Relaxed structures from a DFT study of interstitial Cl inside the layer in free-standing monolayer ZrNCl (β)

They can include metastable forms and reference structures, such as a clean host or a free molecule. Learned potentials proposed many of the starting structures, and made any amorphous part.

A slab (Cl55N54Zr54, charge -1), relaxed in HSE06:
163
Lattice="16.2183 9.3637 0 -16.2183 9.3637 0 0 0 22" pbc="T T F"
Cl -3.596 2.135 7.89
Cl -0.009 2.134 7.89
Cl 3.642 2.103 7.864
Cl -9.001 5.205 7.883
Cl -5.413 5.228 7.881
Cl 1.809 5.227 7.881
Cl 5.397 5.205 7.883
Cl 8.968 5.178 7.88
Cl -1.802 5.251 7.88
Cl -10.787 8.318 7.881
Cl -7.208 8.324 7.883
Cl -3.61 8.331 7.883
Cl 0.007 8.331 7.883
Cl 3.604 8.324 7.883
Cl 7.183 8.318 7.881
Cl 10.771 8.29 7.89
Cl 14.416 8.324 7.913
Cl -9.013 11.436 7.883
Cl -5.423 11.427 7.881
Cl -1.802 11.402 7.864
Cl 1.82 11.427 7.881
Cl 5.409 11.436 7.883
Cl 8.973 11.467 7.864
Cl -3.654 14.547 7.89
Cl 0.05 14.547 7.891
Cl 3.646 14.542 7.88
Cl 1.843 17.654 7.891
Zr -1.801 1.112 9.717
Zr 1.883 1.088 9.682
Zr -7.218 4.179 9.699
Zr -3.614 4.192 9.698
Zr 0.011 4.192 9.698
Zr 3.615 4.179 9.699
Zr 7.201 4.158 9.697
Zr 12.554 7.248 9.717
Zr -12.583 7.278 9.697
Zr -9.003 7.284 9.696
Zr -5.41 7.289 9.696
Zr -1.802 7.292 9.697
Zr 1.806 7.289 9.696
Zr 5.4 7.284 9.696
Zr 8.98 7.278 9.698
Zr -10.792 10.406 9.699
Zr -7.21 10.399 9.696
Zr -3.613 10.387 9.699
Zr 0.009 10.387 9.699
Zr 3.607 10.399 9.696
Zr 7.189 10.406 9.699
Zr 10.732 10.452 9.682
Zr -1.801 13.433 9.682
Zr -5.426 13.502 9.698
Zr 1.823 13.502 9.697
Zr 5.414 13.522 9.697
Zr 0.062 16.612 9.718
N 0.173 0.1 10.098
N 5.407 3.122 10.145
N -5.424 3.169 10.144
N -1.802 3.199 10.13
N 1.82 3.168 10.144
N -10.786 6.233 10.142
N 7.182 6.233 10.142
N 10.746 6.205 10.13
N -7.207 6.253 10.145
N -3.608 6.271 10.142
N 0.005 6.271 10.142
N 3.604 6.252 10.145
N -12.565 9.357 10.144
N -9.002 9.359 10.145
N -5.414 9.36 10.145
N -1.802 9.364 10.145
N 1.811 9.36 10.145
N 5.399 9.359 10.145
N 8.961 9.357 10.144
N 12.442 9.464 10.097
N -3.635 12.447 10.144
N 0.032 12.446 10.144
N -7.229 12.468 10.142
N 3.626 12.468 10.142
N 7.208 12.486 10.145
N -1.801 15.408 10.097
N 1.869 15.568 10.13
Cl 14.416 8.324 11.002
N 1.869 1.08 11.869
N -1.802 1.24 11.902
N -7.23 4.18 11.858
N -3.635 4.201 11.855
N 0.031 4.201 11.855
N 3.626 4.18 11.858
N 7.208 4.162 11.855
N 12.442 7.184 11.901
N -12.565 7.291 11.855
N -9.002 7.289 11.855
N -5.414 7.288 11.855
N -1.802 7.284 11.855
N 1.81 7.288 11.855
N 5.399 7.289 11.855
N 8.961 7.291 11.855
N -10.786 10.415 11.858
N -7.207 10.396 11.855
N -3.608 10.378 11.858
N 0.005 10.377 11.858
N 3.604 10.396 11.855
N 7.182 10.415 11.858
N 10.745 10.444 11.868
N -1.801 13.449 11.869
N -5.424 13.48 11.855
N 1.82 13.48 11.855
N 5.407 13.526 11.855
N 0.173 16.547 11.901
Zr 0.062 0.037 12.282
Zr -5.427 3.146 12.302
Zr 1.823 3.146 12.302
Zr 5.414 3.127 12.303
Zr -1.802 3.215 12.317
Zr -10.792 6.243 12.301
Zr -7.211 6.25 12.304
Zr 3.607 6.249 12.304
Zr 7.189 6.243 12.301
Zr 10.732 6.197 12.317
Zr -3.613 6.261 12.301
Zr 0.009 6.261 12.301
Zr -12.583 9.37 12.302
Zr -9.003 9.364 12.304
Zr -5.41 9.359 12.304
Zr -1.802 9.356 12.303
Zr 1.806 9.359 12.304
Zr 5.4 9.364 12.304
Zr 8.98 9.371 12.302
Zr 12.554 9.4 12.281
Zr -7.218 12.469 12.301
Zr -3.614 12.456 12.302
Zr 0.011 12.456 12.302
Zr 3.615 12.469 12.301
Zr 7.201 12.49 12.303
Zr -1.801 15.536 12.282
Zr 1.883 15.56 12.317
Cl 0.05 2.099 14.109
Cl 3.646 2.106 14.119
Cl -9.013 5.212 14.117
Cl -5.423 5.221 14.118
Cl -1.802 5.244 14.136
Cl 1.82 5.221 14.118
Cl 5.409 5.212 14.117
Cl 8.974 5.182 14.136
Cl -10.788 8.331 14.119
Cl -7.208 8.324 14.117
Cl -3.61 8.317 14.117
Cl 0.007 8.316 14.117
Cl 3.604 8.324 14.117
Cl 7.184 8.33 14.118
Cl 14.417 8.323 14.087
Cl -14.376 8.358 14.109
Cl 10.772 8.359 14.109
Cl -9 11.443 14.117
Cl -5.412 11.421 14.119
Cl -1.802 11.397 14.119
Cl 1.809 11.421 14.119
Cl 5.397 11.443 14.117
Cl 8.968 11.47 14.119
Cl 12.564 11.464 14.109
Cl -3.594 14.515 14.109
Cl -0.009 14.514 14.11
Cl 3.641 14.546 14.136

A slab (Cl55N54Zr54, charge -2, net moment 1 μB), relaxed in r2SCAN+rVV10:
163
Lattice="16.2167 9.3627 0 -16.2167 9.3627 0 0 0 22" pbc="T T F"
Cl -5.404 5.165 7.647
Cl 1.82 5.165 7.641
Cl 5.435 5.209 7.646
Cl -10.883 8.32 7.642
Cl -7.248 8.299 7.595
Cl -3.597 8.275 7.588
Cl 0.036 8.284 7.597
Cl 3.657 8.309 7.625
Cl -9.051 11.428 7.611
Cl -5.422 11.387 7.572
Cl -1.765 11.412 7.583
Cl 1.834 11.438 7.611
Cl 5.416 11.454 7.643
Cl -7.224 14.536 7.61
Cl -3.59 14.514 7.593
Cl 7.174 14.555 7.632
Cl -0.053 2.035 7.747
Cl 3.567 2.071 7.665
Cl -1.802 5.134 7.659
Cl 7.269 8.345 7.679
Cl 10.853 8.35 7.716
Cl 9.058 11.423 7.715
Cl -0.02 14.586 7.677
Cl 3.553 14.588 7.656
Cl 1.719 17.705 7.722
Cl 14.391 8.33 7.757
Cl 12.606 11.324 7.824
Zr -9.047 7.275 9.44
Zr -5.417 7.265 9.431
Zr -1.788 7.254 9.433
Zr 1.841 7.26 9.438
Zr -3.594 10.343 9.403
Zr -7.242 10.366 9.414
Zr 0.035 10.369 9.412
Zr 3.625 10.401 9.45
Zr -5.416 13.418 9.408
Zr -1.792 13.457 9.438
Zr -3.639 16.477 9.406
Zr 1.759 1.036 9.548
Zr -3.61 4.145 9.529
Zr 0.005 4.149 9.498
Zr -7.214 4.163 9.48
Zr 3.613 4.154 9.472
Zr 5.455 7.287 9.474
Zr 9.064 7.314 9.543
Zr -10.842 10.409 9.461
Zr 7.218 10.426 9.5
Zr -8.993 13.53 9.45
Zr 1.795 13.527 9.473
Zr 5.39 13.533 9.469
Zr 3.553 16.654 9.499
Zr -0.044 16.668 9.586
Zr 10.823 10.334 9.654
Zr 14.388 10.383 9.682
N -5.428 9.344 9.848
N -1.77 9.333 9.848
N -3.582 12.401 9.834
N 1.805 3.112 9.948
N 5.414 3.13 9.902
N -3.606 6.242 9.894
N 0.024 6.245 9.888
N 3.65 6.235 9.898
N -7.23 6.262 9.881
N 7.263 6.253 9.925
N -9.054 9.349 9.875
N 1.839 9.335 9.867
N -12.642 9.369 9.943
N 5.422 9.368 9.917
N -7.235 12.432 9.866
N 0.029 12.443 9.871
N 3.602 12.483 9.903
N 7.189 12.5 9.929
N -5.466 15.439 9.86
N 5.362 15.614 9.907
N -1.787 3.119 10.001
N -5.421 3.164 9.979
N 8.982 9.415 9.998
N -1.812 15.564 9.959
N 1.748 15.609 9.965
N -0.051 0.028 10.056
N 12.665 9.204 10.235
N 11.57 8.438 10.767
N -7.26 4.235 11.639
N 3.636 4.169 11.638
N -9.052 7.296 11.606
N -5.421 7.271 11.597
N -1.775 7.271 11.599
N 1.838 7.279 11.602
N 5.441 7.276 11.633
N -3.604 10.332 11.568
N 0.031 10.341 11.575
N -10.824 10.406 11.627
N -7.225 10.362 11.58
N 3.62 10.403 11.617
N -5.422 13.41 11.586
N -1.753 13.378 11.591
N -8.991 13.528 11.62
N 1.79 13.519 11.639
N 5.375 13.533 11.638
N 1.784 1.054 11.718
N -3.593 4.223 11.683
N 0.032 4.198 11.653
N 9.079 7.288 11.696
N 7.196 10.432 11.685
N 3.581 16.648 11.656
N -1.808 1.126 11.832
N 10.78 10.61 11.812
N -0.069 16.63 11.757
Zr -5.418 9.338 12.025
Zr -1.787 9.334 12.027
Zr 1.832 9.344 12.046
Zr -7.219 12.436 12.05
Zr -3.606 12.4 12.033
Zr -5.322 15.469 11.966
Zr 1.827 3.147 12.12
Zr 3.642 6.245 12.07
Zr 7.264 6.246 12.09
Zr -7.247 6.287 12.06
Zr -3.597 6.285 12.068
Zr 0.035 6.261 12.065
Zr -12.624 9.37 12.11
Zr -9.029 9.363 12.052
Zr 5.418 9.362 12.086
Zr 0.04 12.399 12.061
Zr -10.79 12.488 12.073
Zr 3.593 12.48 12.076
Zr 7.181 12.517 12.105
Zr -1.824 15.367 12.073
Zr 1.766 15.603 12.126
Zr 5.375 15.611 12.08
Zr -1.774 3.202 12.168
Zr -5.448 3.275 12.151
Zr 9.008 9.395 12.173
Zr -0.012 0.014 12.27
Zr 12.511 9.615 12.427
Cl -3.518 16.678 13.422
Cl -5.445 11.313 13.848
Cl 5.447 5.201 13.9
Cl -9.065 5.267 13.906
Cl -5.438 5.316 13.929
Cl -1.771 5.292 13.926
Cl 1.861 5.26 13.904
Cl -10.808 8.335 13.901
Cl -7.232 8.326 13.874
Cl -3.599 8.318 13.871
Cl 0.033 8.309 13.87
Cl 3.617 8.323 13.89
Cl 7.17 8.321 13.917
Cl -1.738 11.286 13.854
Cl -8.998 11.43 13.887
Cl 1.808 11.401 13.891
Cl -12.564 11.468 13.923
Cl 5.361 11.46 13.912
Cl -7.129 14.532 13.876
Cl -0.022 14.474 13.925
Cl 3.58 14.553 13.915
Cl 0.125 2.314 13.974
Cl -14.33 8.31 13.958
Cl 8.879 11.665 13.957
Cl -3.615 2.315 14.06
Cl -3.551 13.953 14.05
Cl 10.465 8.916 14.272
Cl 14.869 8.933 14.428

A slab (Cl55N54Zr54, charge -2, net moment 1 μB), relaxed in r2SCAN+rVV10:
163
Lattice="16.2167 9.3627 0 -16.2167 9.3627 0 0 0 22" pbc="T T F"
Cl 3.641 2.104 7.84
Cl -1.802 11.401 7.84
Cl 8.971 11.466 7.84
Cl -3.598 2.135 7.863
Cl -0.006 2.134 7.866
Cl -9.001 5.205 7.859
Cl -5.413 5.226 7.86
Cl -1.802 5.249 7.859
Cl 1.809 5.227 7.856
Cl 5.397 5.205 7.861
Cl 8.969 5.18 7.858
Cl -10.788 8.318 7.86
Cl -7.208 8.324 7.861
Cl -3.61 8.33 7.859
Cl 0.005 8.33 7.861
Cl 3.603 8.324 7.861
Cl 7.183 8.318 7.856
Cl 10.769 8.293 7.866
Cl 14.414 8.324 7.886
Cl -9.012 11.436 7.859
Cl -5.423 11.427 7.86
Cl 1.819 11.427 7.856
Cl 5.407 11.437 7.861
Cl -3.653 14.545 7.863
Cl 0.047 14.545 7.866
Cl 3.643 14.543 7.859
Cl 1.844 17.655 7.863
Zr -1.807 1.116 9.707
Zr 1.886 1.089 9.669
Zr -7.222 4.181 9.692
Zr -3.614 4.189 9.69
Zr 0.013 4.195 9.69
Zr 3.613 4.182 9.691
Zr 7.2 4.155 9.69
Zr -12.586 7.279 9.69
Zr -9.002 7.281 9.689
Zr -5.408 7.291 9.689
Zr -1.805 7.293 9.69
Zr 1.805 7.286 9.689
Zr 5.401 7.286 9.689
Zr 8.975 7.279 9.69
Zr -10.789 10.407 9.692
Zr -7.214 10.399 9.689
Zr -3.613 10.383 9.692
Zr 0.012 10.387 9.691
Zr 3.603 10.4 9.689
Zr 7.186 10.403 9.691
Zr 10.727 10.454 9.67
Zr -1.804 13.429 9.67
Zr -5.424 13.504 9.69
Zr 1.823 13.498 9.69
Zr 5.415 13.523 9.69
Zr -3.666 16.605 9.707
Zr 0.066 16.614 9.707
N 0.172 0.102 10.085
N 5.4 3.126 10.137
N -5.427 3.171 10.137
N -1.796 3.199 10.124
N 1.819 3.164 10.137
N -10.791 6.238 10.134
N 7.182 6.228 10.134
N 10.741 6.21 10.124
N -7.201 6.253 10.137
N -3.61 6.264 10.134
N -0.001 6.273 10.135
N 3.608 6.256 10.137
N -12.561 9.358 10.136
N -9.005 9.353 10.137
N -5.418 9.366 10.137
N -1.797 9.367 10.137
N 1.81 9.354 10.137
N 5.392 9.362 10.137
N 8.964 9.358 10.137
N 12.44 9.463 10.085
N -3.636 12.443 10.137
N 0.027 12.449 10.137
N -7.223 12.47 10.134
N 3.629 12.471 10.134
N 7.206 12.479 10.137
N -1.801 15.407 10.085
N 1.865 15.563 10.124
Cl 14.414 8.324 10.99
N 1.864 1.085 11.875
N -1.801 1.239 11.912
N -7.223 4.178 11.867
N -3.636 4.205 11.864
N 0.027 4.199 11.863
N 3.629 4.177 11.866
N 7.206 4.169 11.864
N 12.441 7.186 11.912
N -12.561 7.29 11.863
N -9.005 7.295 11.864
N -5.418 7.282 11.864
N -1.797 7.282 11.864
N 1.81 7.294 11.864
N 5.392 7.286 11.864
N 8.964 7.289 11.863
N -10.791 10.41 11.867
N -7.201 10.395 11.864
N -3.61 10.384 11.867
N -0.001 10.375 11.866
N 3.608 10.392 11.864
N 7.182 10.42 11.866
N 10.742 10.437 11.876
N -1.796 13.45 11.876
N -5.427 13.477 11.864
N 1.819 13.484 11.863
N 5.4 13.522 11.864
N 0.17 16.547 11.912
Zr -5.424 3.144 12.31
Zr 1.822 3.149 12.31
Zr 5.415 3.125 12.311
Zr -1.803 3.218 12.33
Zr -10.789 6.24 12.309
Zr -7.214 6.249 12.312
Zr 3.603 6.248 12.312
Zr 7.186 6.245 12.309
Zr 10.729 6.195 12.33
Zr -3.613 6.264 12.309
Zr 0.011 6.261 12.31
Zr -16.152 9.396 12.288
Zr -12.586 9.369 12.31
Zr -9.002 9.367 12.312
Zr -5.408 9.356 12.312
Zr -1.805 9.355 12.311
Zr 1.805 9.362 12.312
Zr 5.401 9.362 12.312
Zr 8.975 9.369 12.31
Zr 12.553 9.404 12.288
Zr -7.222 12.467 12.309
Zr -3.614 12.459 12.31
Zr 0.012 12.454 12.31
Zr 3.612 12.466 12.31
Zr 7.2 12.493 12.311
Zr -1.807 15.534 12.288
Zr 1.885 15.559 12.33
Cl 0.045 2.102 14.133
Cl 3.642 2.105 14.142
Cl -9.012 5.211 14.142
Cl -5.422 5.22 14.141
Cl 1.818 5.221 14.144
Cl 5.407 5.211 14.14
Cl -10.788 8.329 14.141
Cl -7.208 8.324 14.14
Cl -3.61 8.318 14.142
Cl 0.005 8.318 14.14
Cl 3.603 8.324 14.14
Cl 7.183 8.329 14.144
Cl 14.414 8.324 14.106
Cl -14.375 8.355 14.136
Cl 10.771 8.354 14.132
Cl -9.001 11.443 14.142
Cl -5.413 11.422 14.141
Cl -1.802 11.4 14.142
Cl 1.809 11.422 14.144
Cl 5.397 11.443 14.14
Cl 8.97 11.467 14.142
Cl 12.566 11.464 14.136
Cl -3.598 14.515 14.136
Cl -0.006 14.517 14.132
Cl -1.802 5.246 14.16
Cl 8.972 5.182 14.16
Cl 3.64 14.544 14.16

A slab (Cl55N54Zr54, net moment 1 μB), relaxed in r2SCAN+rVV10:
163
Lattice="16.2167 9.3627 0 -16.2167 9.3627 0 0 0 22" pbc="T T F"
Cl 2.591 17.176 6.585
Cl -3.602 2.08 9.183
Cl 0.003 2.082 9.185
Cl 3.601 2.08 9.186
Cl -9.009 5.202 9.186
Cl -5.405 5.201 9.184
Cl -1.802 5.202 9.184
Cl 1.802 5.203 9.185
Cl 5.405 5.202 9.185
Cl 9.008 5.201 9.185
Cl -14.423 8.327 9.169
Cl -10.814 8.32 9.19
Cl -7.208 8.323 9.185
Cl -3.604 8.323 9.185
Cl 0 8.323 9.185
Cl 3.604 8.323 9.185
Cl 7.207 8.322 9.185
Cl 10.811 8.322 9.184
Cl -9.011 11.443 9.185
Cl -5.406 11.443 9.185
Cl -1.802 11.443 9.185
Cl 1.802 11.445 9.185
Cl 5.405 11.443 9.185
Cl 9.01 11.443 9.184
Cl -3.605 14.563 9.185
Cl -0.002 14.567 9.186
Cl 3.605 14.566 9.191
Cl -1.802 17.681 9.185
Zr -1.799 1.039 10.982
Zr 1.805 1.055 10.993
Zr -7.208 4.161 10.987
Zr -3.603 4.161 10.986
Zr -0.001 4.164 10.987
Zr 3.606 4.164 10.987
Zr 7.207 4.16 10.987
Zr -12.604 7.277 10.99
Zr -9.008 7.283 10.987
Zr -5.405 7.282 10.987
Zr -1.802 7.283 10.987
Zr 1.802 7.283 10.987
Zr 5.406 7.283 10.987
Zr 9.008 7.282 10.987
Zr 12.61 7.282 10.987
Zr -10.813 10.401 10.984
Zr -7.208 10.403 10.987
Zr -3.604 10.402 10.987
Zr 0 10.404 10.987
Zr 3.604 10.403 10.987
Zr 7.208 10.403 10.987
Zr 10.812 10.403 10.986
Zr -5.406 13.523 10.987
Zr -1.803 13.521 10.987
Zr 1.803 13.526 10.984
Zr 5.405 13.523 10.987
Zr -0.011 16.635 10.993
N -5.405 3.121 11.441
N -1.801 3.119 11.44
N 1.802 3.129 11.445
N 5.405 3.119 11.442
N -10.807 6.24 11.445
N -7.207 6.242 11.442
N -3.603 6.241 11.442
N -0.001 6.243 11.442
N 3.604 6.243 11.443
N 7.207 6.241 11.442
N 10.809 6.241 11.442
N -16.207 9.357 11.432
N -12.62 9.36 11.438
N -9.01 9.364 11.443
N -5.406 9.362 11.442
N -1.802 9.364 11.442
N 1.802 9.363 11.442
N 5.406 9.363 11.443
N 9.01 9.363 11.442
N 12.615 9.363 11.44
N -7.208 12.483 11.442
N -3.605 12.483 11.443
N 0.001 12.485 11.442
N 3.603 12.484 11.443
N 7.208 12.483 11.442
N -1.809 15.601 11.445
N 1.8 15.612 11.438
N -1.795 1.036 13.15
N 1.802 1.046 13.156
N -7.207 4.161 13.155
N -3.602 4.16 13.154
N -0.001 4.163 13.156
N 3.605 4.163 13.156
N 7.206 4.16 13.155
N -12.61 7.28 13.155
N -9.008 7.283 13.156
N -5.405 7.282 13.155
N -1.802 7.283 13.155
N 1.802 7.283 13.156
N 5.406 7.283 13.156
N 9.008 7.282 13.155
N 12.611 7.283 13.156
N -10.815 10.4 13.153
N -7.208 10.403 13.156
N -3.604 10.402 13.156
N 0 10.404 13.155
N 3.604 10.404 13.156
N 7.208 10.403 13.155
N 10.813 10.402 13.154
N -5.406 13.524 13.156
N -1.803 13.522 13.156
N 1.802 13.529 13.153
N 5.406 13.523 13.156
N -0.005 16.642 13.156
Zr -5.405 3.12 13.608
Zr -1.801 3.12 13.607
Zr 1.802 3.126 13.613
Zr 5.405 3.12 13.609
Zr -10.809 6.24 13.612
Zr -7.207 6.242 13.609
Zr -3.603 6.241 13.609
Zr -0.001 6.244 13.61
Zr 3.604 6.243 13.61
Zr 7.207 6.242 13.61
Zr 10.809 6.242 13.61
Zr -16.215 9.361 13.607
Zr -12.614 9.362 13.608
Zr -9.01 9.362 13.609
Zr -5.406 9.362 13.61
Zr -1.802 9.364 13.61
Zr 1.802 9.364 13.61
Zr 5.406 9.363 13.61
Zr 9.01 9.363 13.609
Zr 12.615 9.362 13.607
Zr -7.208 12.483 13.61
Zr -3.605 12.482 13.61
Zr 0 12.485 13.609
Zr 3.604 12.484 13.609
Zr 7.208 12.483 13.61
Zr -1.806 15.602 13.613
Zr 1.802 15.605 13.608
Cl -3.599 2.078 15.41
Cl 0 2.08 15.413
Cl 3.603 2.08 15.413
Cl -9.008 5.201 15.414
Cl -5.404 5.2 15.412
Cl -1.802 5.201 15.413
Cl 1.801 5.203 15.415
Cl 5.406 5.201 15.413
Cl 9.008 5.201 15.413
Cl -14.416 8.323 15.411
Cl -10.812 8.323 15.413
Cl -7.207 8.322 15.413
Cl -3.604 8.322 15.413
Cl 0 8.323 15.413
Cl 3.603 8.323 15.414
Cl 7.208 8.323 15.413
Cl 10.811 8.323 15.413
Cl 14.415 8.323 15.413
Cl -9.012 11.442 15.412
Cl -5.407 11.443 15.414
Cl -1.802 11.443 15.413
Cl 1.802 11.446 15.412
Cl 5.406 11.443 15.413
Cl 9.011 11.443 15.412
Cl -3.605 14.564 15.414
Cl 0 14.565 15.413
Cl 3.603 14.565 15.413

A slab (Cl55N54Zr54, net moment 1 μB), relaxed in HSE06:
163
Lattice="16.2183 9.3637 0 -16.2183 9.3637 0 0 0 22" pbc="T T F"
Cl -14.257 8.371 6.488
Cl -3.599 2.077 9.314
Cl 0.006 2.08 9.315
Cl -9.005 5.198 9.315
Cl -5.402 5.199 9.314
Cl -1.798 5.199 9.314
Cl 1.806 5.201 9.314
Cl 5.41 5.199 9.314
Cl -14.412 8.32 9.292
Cl -10.807 8.318 9.316
Cl -7.204 8.32 9.314
Cl -3.6 8.32 9.314
Cl 0.004 8.321 9.314
Cl 3.608 8.321 9.314
Cl 7.212 8.32 9.314
Cl 10.815 8.32 9.314
Cl -12.612 11.443 9.316
Cl -9.007 11.441 9.314
Cl -5.403 11.441 9.314
Cl -1.799 11.441 9.314
Cl 1.806 11.443 9.314
Cl 5.41 11.441 9.314
Cl 9.014 11.441 9.314
Cl -7.205 14.562 9.314
Cl -3.602 14.561 9.314
Cl 0.001 14.563 9.315
Cl 3.61 14.563 9.316
Cl -1.799 17.681 9.315
Zr -1.796 1.036 11.11
Zr 1.806 1.048 11.116
Zr -7.204 4.158 11.114
Zr -3.6 4.158 11.113
Zr 0.003 4.161 11.113
Zr 3.609 4.161 11.113
Zr -12.601 7.275 11.115
Zr -9.004 7.28 11.113
Zr -5.402 7.279 11.114
Zr -1.798 7.28 11.114
Zr 1.806 7.28 11.114
Zr 5.41 7.28 11.114
Zr 9.013 7.279 11.114
Zr -10.81 10.4 11.11
Zr -7.205 10.401 11.114
Zr -3.601 10.4 11.114
Zr 0.004 10.401 11.113
Zr 3.608 10.401 11.114
Zr 7.213 10.4 11.114
Zr 10.817 10.401 11.113
Zr -9.007 13.522 11.114
Zr -5.403 13.522 11.114
Zr -1.8 13.52 11.113
Zr 1.806 13.524 11.11
Zr 5.411 13.52 11.113
Zr -3.603 16.643 11.113
Zr -0.006 16.637 11.116
N -5.402 3.118 11.56
N -1.798 3.117 11.56
N 1.806 3.123 11.562
N -10.804 6.237 11.562
N -7.203 6.239 11.561
N -3.6 6.239 11.561
N 0.003 6.241 11.561
N 3.608 6.241 11.561
N 7.211 6.239 11.561
N -16.207 9.356 11.554
N -12.617 9.357 11.555
N -9.007 9.361 11.56
N -5.403 9.36 11.561
N -1.798 9.361 11.561
N 1.806 9.361 11.561
N 5.41 9.361 11.561
N 9.015 9.36 11.561
N 12.619 9.361 11.56
N -10.809 12.481 11.56
N -7.205 12.481 11.561
N -3.601 12.481 11.561
N 0.005 12.483 11.56
N 3.607 12.483 11.56
N 7.213 12.481 11.561
N -5.404 15.603 11.561
N -1.803 15.6 11.562
N 1.806 15.611 11.554
N -1.794 1.035 13.261
N 1.806 1.041 13.263
N -7.204 4.158 13.265
N -3.599 4.158 13.264
N 0.003 4.16 13.265
N 3.609 4.16 13.265
N -12.607 7.278 13.263
N -9.005 7.28 13.265
N -5.402 7.279 13.265
N -1.798 7.28 13.265
N 1.806 7.28 13.265
N 5.41 7.28 13.265
N 9.013 7.279 13.265
N -10.812 10.399 13.262
N -7.205 10.4 13.265
N -3.601 10.4 13.265
N 0.004 10.402 13.265
N 3.608 10.402 13.265
N 7.213 10.401 13.265
N 10.817 10.4 13.264
N -9.007 13.522 13.265
N -5.403 13.522 13.265
N -1.799 13.521 13.265
N 1.806 13.527 13.261
N 5.41 13.521 13.265
N -3.602 16.643 13.265
N 0 16.641 13.263
Zr -5.401 3.118 13.711
Zr -1.797 3.117 13.71
Zr 1.806 3.121 13.713
Zr -10.806 6.238 13.713
Zr -7.203 6.239 13.712
Zr -3.6 6.239 13.712
Zr 0.003 6.24 13.712
Zr 3.608 6.241 13.712
Zr 7.211 6.239 13.712
Zr -16.213 9.36 13.708
Zr -12.612 9.36 13.708
Zr -9.007 9.36 13.71
Zr -5.403 9.36 13.712
Zr -1.798 9.361 13.712
Zr 1.806 9.361 13.711
Zr 5.41 9.361 13.712
Zr 9.015 9.36 13.712
Zr 12.619 9.36 13.71
Zr -10.809 12.481 13.71
Zr -7.205 12.481 13.711
Zr -3.601 12.481 13.712
Zr 0.004 12.483 13.71
Zr 3.608 12.483 13.71
Zr 7.213 12.481 13.712
Zr -5.404 15.603 13.712
Zr -1.801 15.601 13.713
Zr 1.806 15.604 13.708
Cl -3.597 2.076 15.51
Cl 0.004 2.076 15.511
Cl -9.006 5.198 15.512
Cl -5.401 5.198 15.512
Cl -1.798 5.198 15.511
Cl 1.806 5.199 15.512
Cl 5.41 5.199 15.512
Cl -14.413 8.32 15.508
Cl -10.81 8.32 15.511
Cl -7.205 8.32 15.512
Cl -3.6 8.32 15.512
Cl 0.004 8.321 15.512
Cl 3.608 8.321 15.512
Cl 7.212 8.32 15.512
Cl 10.816 8.32 15.512
Cl -12.611 11.44 15.511
Cl -9.009 11.44 15.51
Cl -5.403 11.441 15.512
Cl -1.798 11.442 15.512
Cl 1.806 11.445 15.51
Cl 5.41 11.442 15.512
Cl 9.015 11.441 15.512
Cl -7.205 14.562 15.512
Cl -3.601 14.562 15.512
Cl 0.005 14.563 15.511
Cl 3.607 14.564 15.511
Cl -1.797 17.684 15.511
